FeCr2Se4 (C2/m): theory against experiment

### Density
| source | value | notes |
|---|---|---|
| lab | 5.71 g/cm³ | monoclinic, NiAs-related, X-ray |
| r²SCAN | 5.81 g/cm³ | calculated |
| r2SCAN+rVV10 | 5.92 g/cm³ | calculated |
| GGA-PBEsol | 6.7 g/cm³ | calculated |